First-principles data

We ran r2SCAN+rVV10 on BeGeAsP (space group Cc) and found that its formation energy is -0.3 eV/atom. We ran DFT (r2SCAN) on the (10-14) TbSc2 surface (space group R-3m) and found that its surface energy is 1.1 J/m2. We ran DFT (r2SCAN) on NiIrO4 (space group P2/c) (remark: the magnetic order is undecided) and found that its magnetic moment is 0.0 μB/atom. When the (01-12) TlFeF6 surface (space group R-3) is calculated with r2SCAN+U, the surface energy is 0.6 J/m2. When MoMnPt6 (space group P4/mmm) is calculated with DFT (r2SCAN), the volume is 15 Å³/atom. We ran DFT (r2SCAN) on LaCu4Al (space group Cmmm) and found that its volume is 16 Å³/atom. We ran DFT (r2SCAN) on Fe8Al3 (space group R-3m) and found that its magnetisation μ0M in r2SCAN is 1.71 T, its self-consistent anisotropy field in r2SCAN is 1.0 T, its self-consistent bound on the energy product in r2SCAN is 579 kJ/m³ and its self-consistent magnetic hardness κ in r2SCAN is 0.53. When AgHgF3 (space group R3c) is calculated with AFQMC on cohesion (with the RPA's size correction), the cohesive energy by AFQMC is 2.53 eV per atom and the share of the cohesive energy that comes from correlation is 45 %.